compound	system	method	remark	result
the gas-phase reaction ZnEt2 → ZnHEt + C2H4	-	ωB97M(2)//PBE0-D3(BJ)	not checked against measurements	reaction enthalpy at 298 K 104.6 kJ/mol
gas-phase reaction Nb(CH3)3Cl2 → Nb(CH2)(CH3)Cl2 + CH4	-	PBE0-D3(BJ)	not checked against measurements	reaction enthalpy at 298 K 40.8 kJ/mol; reaction entropy at 298 K and 1 bar 156 J/(mol K)
gas-phase reaction SeI2 + NH3 → SeI(NH2) + HI	-	r2SCAN-D4//PBE0-D3(BJ)	not checked against measurements	reaction enthalpy at 298 K 62.7 kJ/mol
the gas-phase insertion SnCl4 + SiF2 → Sn(SiClF2)Cl3	-	CCSD(T)//ωB97X-D3(BJ)	-	reaction enthalpy at 298 K -169.0 kJ/mol
gas-phase reaction SiMe3(OEt) + H2O → SiMe2(OH)(OEt) + CH4	-	PBE0-D3(BJ)	-	reaction enthalpy at 298 K -106.1 kJ/mol; reaction entropy at 298 K and 1 bar -7 J/(mol K)
the gas-phase reaction HfCp2Cl2 → HfCpCl2 + Cp	-	ωB97M-V//PBE0-D3(BJ)	not checked against measurements	reaction enthalpy at 298 K 388.0 kJ/mol
the gas-phase oxidative addition Ir(acac)(CO)2 + HI → IrH(acac)I(CO)2	acac: acetylacetonate	ωB97M-V//ωB97X-D3(BJ)	this method missed its lab check on transition metals' reaction enthalpies; the path may end in a higher isomer of the product	reaction enthalpy at 298 K -79.8 kJ/mol; Gibbs energy of reaction at 100 °C and 1 bar -22.2 kJ/mol; Gibbs energy of reaction at 200 °C and 1 bar -6.1 kJ/mol; Gibbs energy of reaction at 300 °C and 1 bar 10.1 kJ/mol; Gibbs energy of reaction at 400 °C and 1 bar 26.2 kJ/mol
gas-phase reaction RhCp(C2H4)2 + NH3 → Rh(NH2)(C2H4)2 + CpH	-	PBE0-D3(BJ)	not checked against measurements	reaction enthalpy at 298 K 203.5 kJ/mol; reaction entropy at 298 K and 1 bar 28 J/(mol K)
gas-phase abstraction Ir(EtCp)(chd) + OH → Ir(cyclo[C(CHCH3)CHCHCHCH])(chd) + H2O	chd: 1,3-cyclohexadiene	PW6B95-D3(BJ)//ωB97X-D3(BJ)	the same calculation in ωB97M-V missed its lab check on transition metals' reaction enthalpies	reaction enthalpy at 298 K -119.1 kJ/mol
gas-phase reaction Ir(acac)(cod) → Ir(acac) + cod	acac: acetylacetonate, cod: 1,5-cyclooctadiene	r2SCAN-D4//PBE0-D3(BJ)	not checked against measurements	reaction enthalpy at 298 K 494.9 kJ/mol
the gas-phase reaction Mg(nPr)2 → MgH(nPr) + propene	-	CCSD(T)//PBE0-D3(BJ)	not checked against measurements	reaction enthalpy at 298 K 88.5 kJ/mol
the gas-phase reaction Rh(hfac)3 + H2 → RhH(hfac)2 + Hhfac	hfac: hexafluoroacetylacetonato	ωB97M-V//PBE0-D3(BJ)	not checked against measurements	reaction enthalpy at 298 K 61.7 kJ/mol; Gibbs energy of reaction at 298 K and 1 bar 31 kJ/mol; Gibbs energy of reaction at 500 K and 1 bar 9 kJ/mol; Gibbs energy of reaction at 700 K and 1 bar -12 kJ/mol
gas-phase reaction AlH(CH3)F → AlF + CH4	-	RPBE//PBE0-D3(BJ)	not checked against measurements	reaction enthalpy at 298 K 33.5 kJ/mol
the gas-phase ligand exchange SiCl(CH3)3 + AlH3 → SiH(CH3)3 + AlH2Cl	-	CCSD(T)//ωB97X-D3(BJ)	not checked against measurements	reaction enthalpy at 298 K -51.5 kJ/mol
gas-phase reaction Al(C2H5)3 → Al(C2H5)2 + C2H5	-	rev-vdW-DF2//PBE0-D3(BJ)	not checked against measurements	reaction enthalpy at 298 K 297.7 kJ/mol
gas-phase reaction Al(iPr)3 + HF → Al(iPr)2F + C3H8	-	ωB97M(2)//PBE0-D3(BJ)	-	reaction enthalpy at 298 K -211.6 kJ/mol
gas-phase ligand exchange Si(CH3)3(N(CH3)2) + Si2H6 → SiH(CH3)3 + CH3N(CH3)SiH2SiH3	-	r2SCAN-D4//ωB97X-D3(BJ)	not checked against measurements	reaction enthalpy at 298 K 16.4 kJ/mol
the gas-phase addition Ta((CH3)3CN)(N(CH3)2)3 + H2O → Ta((CH3)3CNH)(N(CH3)2)3(OH)	-	ωB97M-V//ωB97X-D3(BJ)	not checked against measurements	reaction enthalpy at 298 K -97.3 kJ/mol; Gibbs energy of reaction at 100 °C and 1 bar -41.8 kJ/mol; Gibbs energy of reaction at 200 °C and 1 bar -27.3 kJ/mol; Gibbs energy of reaction at 300 °C and 1 bar -13.2 kJ/mol; Gibbs energy of reaction at 400 °C and 1 bar 0.6 kJ/mol
the gas-phase reaction SnCl2 + NH3 → SnCl(NH2) + HCl	-	r2SCAN-D4//PBE0-D3(BJ)	not checked against measurements	reaction enthalpy at 298 K 79.7 kJ/mol
gas-phase abstraction from ZrCl4 by SiCl3 to form ZrCl3 and SiCl4	-	CCSD(T)//ωB97X-D3(BJ)	the same calculation in ωB97M-V missed its lab check on transition metals' reaction enthalpies	reaction enthalpy at 298 K 19.0 kJ/mol
gas-phase reaction RuCp2 + HF → RuCpF + CpH	-	CCSD(T)//PBE0-D3(BJ)	not checked against measurements	reaction enthalpy at 298 K 269.6 kJ/mol
gas-phase reaction V(iBu)4 → VH(iBu)3 + Me2C=CH2	-	PBE0-D3(BJ)	not checked against measurements	reaction enthalpy at 298 K 115.8 kJ/mol; reaction entropy at 298 K and 1 bar 172 J/(mol K)
gas-phase reaction Zr(NMe2)(OMe)3 → ZrH(OMe)3 + MeN=CH2	-	CCSD(T)//PBE0-D3(BJ)	not checked against measurements	reaction enthalpy at 298 K 184.6 kJ/mol
gas-phase reaction PH2(OSiMe3) → PH + SiMe3(OH)	-	ωB97M-V//PBE0-D3(BJ)	not checked against measurements	reaction enthalpy at 298 K 226.4 kJ/mol; Gibbs energy of reaction at 298 K and 1 bar 182 kJ/mol; Gibbs energy of reaction at 500 K and 1 bar 150 kJ/mol; Gibbs energy of reaction at 700 K and 1 bar 117 kJ/mol
gas-phase reaction Pt(CH3)2(cod) → Pt(cod) + C2H6	cod: 1,5-cyclooctadiene	ωB97M-V//PBE0-D3(BJ)	not checked against measurements	reaction enthalpy at 298 K 181.1 kJ/mol
gas-phase reaction CH3NHCH2CH2N(CH3)CH3 → CH3N(CH2)CH3 + CH3NHCH2	-	ωB97M(2)//PBE0-D3(BJ)	not checked against measurements	reaction enthalpy at 298 K 303.8 kJ/mol
the gas-phase reaction Al(CH3O)I2 → AlI2 + CH3O	-	optB88-vdW//PBE0-D3(BJ)	not checked against measurements	reaction enthalpy at 298 K 423.6 kJ/mol
the gas-phase reaction Al(CH2CHCH2)I2 → Al(CH2CHCH2)I + I	-	RPBE//PBE0-D3(BJ)	not checked against measurements	reaction enthalpy at 298 K 275.6 kJ/mol
gas-phase reaction cyclo[C(CH2CH3)CH2CH2CHCHCH] → cyclo[C(CHCH3)CH2CHCHCHCH] + H2	-	optB88-vdW//PBE0-D3(BJ)	not checked against measurements	reaction enthalpy at 298 K 80.9 kJ/mol
gas-phase reaction Ru(cymene)(chd) → Ru(cymene) + chd	chd: 1,3-cyclohexadiene, cymene: p-cymene	ωB97M(2)//PBE0-D3(BJ)	not checked against measurements; far from the other functionals	reaction enthalpy at 298 K 409.6 kJ/mol
the gas-phase reaction Al(N(CH3)2)2(dmap) → AlH(N(CH3)2)(dmap) + CH3NCH2	dmap: 1-dimethylamino-2-propoxide	r2SCAN+rVV10//PBE0-D3(BJ)	not checked against measurements	reaction enthalpy at 298 K 167.8 kJ/mol
gas-phase reaction As(NEt2)3 + H2O → As(NEt2)2(OH) + HNEt2	-	ωB97M(2)//PBE0-D3(BJ)	not checked against measurements	reaction enthalpy at 298 K -23.9 kJ/mol